Ti₄ZnCoN₂ (space group Amm2) by GGA-PBEsol (remark: doubtful: the cell and its end members may not have kept one structure) → energy relative to the composition-weighted average of Ti₂ZnN and Ti₂CoN in their Cmcm forms -6.700 meV per atom